{"formula": "amorphous InGaZnO4", "case": "O atom (of a hydroxyl; neighbours Ga at 1.95 Å (which has 4 O), In at 2.24 Å (6 O), In at 2.57 Å (5 O); H at 0.969 Å; 0.97 Å from the defect) at interstitial H (charge +1; as a hydroxyl; nearest metals Ga at 2.5 Å, In at 2.6 Å, In at 2.8 Å, Zn at 2.8 Å and Ga at 2.8 Å)", "xc": "HSE06 on r2SCAN geometries", "remark": "such values missed their lab check; a learned potential made the glass", "¹⁷O C_Q [MHz]": -5.71, "ηQ": 0.69}